Simulation summary

isolated neutral Fe–Ge diatomic system, lowest electronic state found, head-on collision, vs. center-of-mass energy by scalar-relativistic CCSD(T) (remark: not checked against measurements) → r_min at 300 eV 0.773 Å
isolated neutral Lu–Hg diatomic system, lowest electronic state found, head-on collision, vs. center-of-mass energy by scalar-relativistic r2SCAN (remark: not checked against measurements) → r_min at 1000 eV 0.769 Å, r_min at 3000 eV 0.583 Å
isolated neutral Sn–Ta diatomic system, lowest electronic state found, head-on collision, vs. center-of-mass energy by scalar-relativistic CCSD(T) (remark: not checked against measurements; lacks spin-orbit coupling, which matters here; less sure, as one determinant describes the pair poorly) → r_min at 10 eV 1.772 Å, r_min at 30 eV 1.531 Å